clean bixbyite Y₂O₃(111), top Y atom (originally bonded to 5 O) carrying 1 OCH3 (the surface has 1 H on its O atoms), 1.94 nm² cell by r2SCAN+rVV10 (remark: a state may be metastable) -> Y Bader charge 2.21 e, total Bader charge on the ligands -0.76 e, Δz of the Y atom (positive outward) 0.12 Å, shortest surface bond of the Y atom 2.17 Å, number of bonds anchoring the yttrium atom to the surface that remain 5
low-density a-InGaZnO₄ model with ρ = 5.24 g·cm⁻³, Ga atom (bonded to 4 O; 2.77 Å from the defect) at an O vacancy holding one H (charge +1; as H on metal; the missing O was bonded to 2 Ga and 1 Zn; nearest metals Ga at 1.7 Å, Zn at 1.8 Å, Ga at 2.8 Å, Zn at 3.4 Å and Ga at 3.7 Å) by DFT (r2SCAN) (remark: such values missed their lab check; a learned potential made the glass; the structure isn't a minimum in HSE06; includes a lasting rearrangement of the glass) -> ⁷¹Ga quadrupolar coupling constant C_Q 12.1 MHz, EFG tensor asymmetry 0.21
a shorted capacitor of tetragonal (P4mm) PbZr0.5Ti0.5O3 (001) between SrO-ended SrNbO3(001) electrodes, 17 cation planes thick, ending in (Zr,Ti)O2, ordered alloy, cubic perovskite SrNbO3 strained to fit the film, abrupt single-domain model, planes counted from the interface that the polarization points away from by r2SCAN+rVV10 (remark: not checked against measurements) -> layer-resolved out-of-plane cation–anion polar shift (cation layer 7) 0.33 Å, layer-resolved out-of-plane cation–anion polar shift (cation layer 8) 0.44 Å, layer-resolved out-of-plane cation–anion polar shift (cation layer 9) 0.32 Å, layer-resolved out-of-plane cation–anion polar shift (cation layer 10) 0.44 Å, layer-resolved out-of-plane cation–anion polar shift (cation layer 11) 0.32 Å, layer-resolved out-of-plane cation–anion polar shift (cation layer 12) 0.43 Å
In-Ga-Zn oxide (amorphous, 1:1:4 metal atomic ratio), O atom (bonded to 1 Ga and 3 Zn; 3.18 Å from the defect) at an O vacancy (charge 0; the missing O was bonded to 1 In and 3 Zn; nearest metals Zn at 1.5 Å, Zn at 1.7 Å, Zn at 1.8 Å, In at 2.3 Å and Zn at 3.3 Å) by LAK on r2SCAN geometries (remark: such values missed their lab check; a learned potential made the glass) -> ¹⁷O quadrupole coupling constant (C_Q) 2.39 MHz
the gas-phase dissociative electron attachment e⁻ + GeF4(NMe3) → GeF4⁻ + NMe3 by r2SCAN-D4//ωB97X-D3(BJ) (remark: not checked against measurements) -> 0 K thermochemical limit for the reaction -0.53 eV
TiN (titanium nitride) (space group Fm3̄m, no. 225), C randomly substituted for N, 2.9 per 100 lattice sites, or 6% of the N sites by DFT (PBEsol) -> mass per unit volume 5.47 g/cc, ΔV/V0 vs. the defect-free crystal with equal site count (uncertainty ≥ 0.5 percentage points) 0.4 %
bare Ru(0001), C atom (bonded to H and 2 C, and to Ru of the surface; C-C 1.44 Å, C-surface Ru 2.17 Å; one of 2 alike) of intact adsorbed PhSH, coverage 0.99 per nm² by r2SCAN+rVV10 (remark: at best metastable, as a reacted form is lower) -> d_C-H 1.08 Å, height above the topmost non-hydrogen atom of the adsorbate-free surface 2.2 Å
gaseous MoO2Cl(NMe2), name: chloro(dimethylamido)dioxomolybdenum by ωB97X-D3(BJ) -> vibrational zero-point energy 2.478 eV
O-vacancy defect near the interface between Al₂O₃ and Si(001), 1.4 Å into the amorphous Al2O3 from interface 1, the upper (001) face of Si against Al2O3, at a site bonded to 2 Al + 1 Si by DFT (r2SCAN) (remark: one site in one model; one charge is only metastable; a lower structure may be missing; the same calculation in HSE06 missed its lab check) -> trap energy ET − EV for the +2/+1 transition, referenced to the Si valence band -0.24 eV
In-Ga-Zn oxide (amorphous, 1:2:1 metal atomic ratio), O atom (neighbours Ga at 1.86 Å (which has 5 O), Zn at 1.91 Å (4 O), In at 2.06 Å (5 O); 2.53 Å from the defect) at an O vacancy (charge +2; the missing O was bonded to 1 In and 2 Ga; nearest metals In at 1.8 Å, Ga at 1.9 Å, Ga at 2.2 Å, Ga at 3.5 Å and Zn at 3.7 Å), 1 eV broadening, energy scale calibrated to ZnO's measured peak by r2SCAN with half a core hole (remark: not checked against measurements; a learned potential made the glass; includes a lasting rearrangement of the glass) -> absolute height of the 1st of 6 peaks in the oxygen K-edge absorption spectrum 0.83 Mb, O K-edge XAS intensity at the top of peak 2 of 6 (as a cross section) 0.80 Mb, O K-edge XANES peak cross-section (peak 3 of 6) 0.82 Mb, O K-edge XAS peak cross-section (peak 4 of 6) 0.89 Mb, O K-edge XAS peak cross-section (peak 5 of 6) 0.72 Mb, O K-edge XAS peak cross-section (peak 6 of 6) 0.41 Mb
reaction SiH4* → SiH3* + H* on Si-terminated tetragonal MoSi2(112) precovered with 4.0 N(CH3)2 per nm², 1.24 nm² cell by r2SCAN+rVV10//rev-vdW-DF2 (remark: not checked against measurements; an adsorbed state may be short-lived) -> reaction energy for separately adsorbed reactants and products -0.49 eV
wurtzite zinc oxide, In_Zn defect, charge +1 by DFT (PBEsol) -> smallest eigenvalue of the on-site force-constant matrix of In 16.2 eV/Å², middle eigenvalue of the on-site force-constant matrix of In 18.5 eV/Å², on-site IFC of In (stiffest axis) 18.5 eV/Å²
organosilicate glass (SiCOH) with two methyl groups to three Si (modelled as Si27C18O45H54), one HCl molecule, at one cell's lowest site, centred 2.93 Å from the nearest atom of the undisturbed glass, closest contact H to O 1.85 Å by PBE0-D3(BJ) on r2SCAN+rVV10 geometries (remark: not checked against measurements; the glass is a bond-switching model) -> incorporation energy E_inc (free-gas reference, negative means bound) -0.43 eV
methylated silica glass (SiCOH) with equal numbers of methyl groups and Si atoms (simulation cell Si₂₂C₂₂O₃₃H₆₆), reaction Si-O + HF → Si-F + H-O of one molecule with one Si-O bond, at one 1.63 Å bond picked as typical, with the attacked Si bonded to 3 O and 1 C, and the leaving O to 2 Si at an angle of 148° to the bond by r2SCAN+rVV10 (remark: barely checked against measurements; the glass is a bond-switching model; probably about 0.2 eV too low, to judge by coupled cluster on molecules; a higher saddle may lie on the way) -> transition-state energy relative to the gas-phase molecule and pristine glass 0.86 eV, E_act with respect to the molecule's most favorable state next to the bond 1.29 eV
β-silicon nitride, Cd_Si defect, in its lowest form at each charge by hybrid DFT (HSE06) (remark: the spin is unsure; the supercell may bias an open shell's anisotropy; not checked against measurements) -> dE_f/dε for biaxial strain in the (001) plane, tension positive, q = 0 -385 meV/%, strain derivative of the defect formation energy for uniaxial stress along [100] (tensile strain positive), charge state 0, minimum over defect orientations -200 meV/%, maximum ∂E_form/∂ε over orientations, uniaxial tension along [100] with lateral relaxation, charge state 0 -30 meV/%
α-cristobalite SiO2(101) with 4.9 single silanols per nm², reaction O-H* + Hf(MeCp)2Me(OMe) → O-Hf(MeCp)2Me* + MeOH (first ligand exchange), 1.63 nm² cell by r2SCAN+rVV10 -> zero-point energy correction to the activation energy from the adsorbed state -0.08 eV, zero-point energy correction to the transition-state energy relative to the separated reactants -0.07 eV, ΔE_ZPE of adsorption, prior to reaction 0.01 eV, zero-point energy correction to the reaction energy from the separated reactants to the separated products -0.02 eV
the gas-phase dissociative ionization e⁻ + YMe2 → YMe⁺ + CH3 + 2 e⁻ by r2SCAN-D4//ωB97X-D3(BJ) (remark: not checked against measurements) -> 0 K thermochemical limit for the reaction 8.43 eV
amorphous Al₂O₃ with 7.2 OH/nm², reaction O-H* + Mo(MeCp)(CO)2(NO) → O-Mo(CO)2(NO)* + MeCpH (Mo(MeCp)(CO)2(NO) = dicarbonyl(methylcyclopentadienyl)(nitrosyl)molybdenum), 1.11 nm² cell, gas at 10 Pa by transition-state theory on ωB97M-V//r2SCAN+rVV10 (remark: r2SCAN+rVV10 missed its lab check on sticking probabilities; a higher saddle may lie on the way; crowded by its periodic images; one patch of a glass that a learned potential made; the slab has a lower form; with estimated vibrations) -> log10 of the site-normalized net reaction rate in s⁻¹ at 150 °C, with competing channels neglected -10.0, log10 of the site-normalized net reaction rate in s⁻¹ at 250 °C, with competing channels neglected -8.0, log10 of the site-normalized net reaction rate in s⁻¹ at 350 °C, with competing channels neglected -7.0, log10 of the site-normalized net reaction rate in s⁻¹ at 450 °C, with competing channels neglected -6.3
gas-phase reaction P(NMe2)3 + NH3 → P(NH2)(NMe2)2 + HNMe2 by transition-state theory on ωB97M-V//PBE0-D3(BJ) (remark: not checked against measurements; the barrier from the reactants' complex may be much higher) -> log10 of the rate per molecule in s⁻¹ at a co-reactant partial pressure of 100 Pa and 200 °C -19.2, log10 of the rate per molecule in s⁻¹ at a co-reactant partial pressure of 100 Pa and 300 °C -15.5, log10 of the rate per molecule in s⁻¹ at a co-reactant partial pressure of 100 Pa and 400 °C -12.9
gaseous In(NHMe), name: (methylamido)indium by ωB97X-D3(BJ) -> net atomic charge of indium in the Hirshfeld scheme 0.29 e, Hirshfeld charge on the methylamido ligand -0.29 e
In-Ga-Zn oxide (amorphous, 1:4:1 metal atomic ratio), Ga atom (bonded to 4 O; 3.39 Å from the defect) at interstitial H (charge -1; as H on metal; nearest metals Zn at 1.6 Å, Ga at 1.8 Å, Ga at 2.7 Å, Ga at 3.4 Å and Ga at 3.4 Å) by DFT (r2SCAN) (remark: such values missed their lab check; a learned potential made the glass; usually not the lowest form at this charge) -> ⁷¹Ga quadrupolar coupling constant C_Q 11.2 MHz, EFG tensor asymmetry 0.65
freestanding (110)-oriented HfO₂ thin film 8 cation layers thick, cut from the ferroelectric orthorhombic Pca2_1 phase, polar axis c, with 5 H2O taken up on each face per 36 Å² cell by r2SCAN+rVV10 (remark: not checked against measurements; some molecules are loosely bound and turn easily; sensitive to the arrangement of H) -> average cation Bader charge in cation layer 7 (counted from the surface with the higher vacuum level) 2.66 e, average cation Bader charge in cation layer 8 (counted from the surface with the higher vacuum level) 2.68 e
IrIn₃ (space group Pnma, no. 62), r2SCAN structure, axes c < a < b by hybrid DFT (HSE06) -> specific Sharvin conductance, (111) plane 0.331 ×10¹⁵ S/m²
pair of neutral B and Os atoms in vacuum, lowest electronic state found, the interaction energy over the bare nuclei's repulsion by scalar-relativistic r2SCAN (remark: not checked against measurements; lacks spin-orbit coupling, which matters here) -> V(r)/[Z₁Z₂e²/(4πε₀r)] at a separation of 1.3 Å 0.000766, V(r)/[Z₁Z₂e²/(4πε₀r)] at a separation of 1.4 Å -0.000157, V(r)/[Z₁Z₂e²/(4πε₀r)] at a separation of 1.5 Å -0.000803
Si(111) with every top Si atom bearing a single F, etch step (*Si)3SiF + H(g) → (*Si)2SiHF + *Si• (H• breaking the Si-Si back bond), 1.15 nm² cell by HSE06-D3(BJ)//r2SCAN+rVV10 with a CCSD(T) cluster correction (remark: not checked against measurements) -> pre-reaction adsorption energy, negative for a bound state -0.01 eV
gas-phase EI fragmentation pathway C₂F₃Br + e⁻ → [CFBr]⁺ + CF₂ + 2e⁻, parent molecule: bromotrifluoroethylene by B2GP-PLYP-D3(BJ)//ωB97X-D3(BJ) (remark: this method's mean absolute error is over its lab check's limit) -> 0 K thermochemical limit for the reaction 13.38 eV
dissociative attachment process e + CoCl(CO)₃ → Cl⁻ + Co(CO)₃ in the gas phase by PBE0-D3(BJ)//ωB97X-D3(BJ) (remark: not checked against measurements; a ground state's spin is unsure) -> 0 K thermochemical limit for the reaction -0.05 eV
zinc-blende SiGe (space group F-43m), interstitial Na, an ordered alloy, in the lowest form on its migration path by DFT (r2SCAN) (remark: not checked against measurements) -> isotropic elastic dipole in charge state +1 with the Fermi level at the VBM (positive for lattice expansion) 8.7 eV
In-Ga-Zn oxide (amorphous, 1:3:6 metal atomic ratio), In atom (neighbours O at 2.07, 2.14, 2.14, 2.18 and 2.22 Å; nearest metal Zn at 3.04 Å), defect-free, quenched sample 3 by HSE06 ΔSCF on r2SCAN geometries (remark: not checked against measurements; a learned potential made the glass) -> In 3d binding energy relative to the average for indium in the defect-free film 0.19 eV
the reaction Nb(N(CH3)2)2* + H* → Nb(N(CH3)2)* + HN(CH3)2* on Si-terminated NbSi2(10-12) by RPBE//rev-vdW-DF2 -> transition-state energy relative to the separately adsorbed reactants 1.05 eV
B2 MgRh, (001) top surface, current in that plane and perpendicular to [100], single crystal with fully diffuse surfaces by r2SCAN + a Boltzmann size-effect model (remark: not checked against measurements; its bulk resistivity comes from a calculation that missed its lab check) -> 295 K resistivity of a square nanowire, 5 nm × 5 nm cross-section 16.8 micro-ohm cm, 295 K resistivity of a square nanowire, 10 nm × 10 nm cross-section 10.6 micro-ohm cm, 295 K resistivity of a square nanowire, 20 nm × 20 nm cross-section 7.38 micro-ohm cm
MoO₂I₂ + Si₂H₆ → MoO(SiH₃O)(SiH₃)I₂ (addition, gas phase) by ωB97X-D3(BJ) -> Mo Hirshfeld charge (first reactant) 0.75 e, d(Si–Si) of the reacting bond in the second reactant 2.33 Å, Mayer bond index of the reacting Si–Si bond of the second reactant 0.95, second reactant's Hirshfeld charge on the reaction-site silicon atom 0.2 e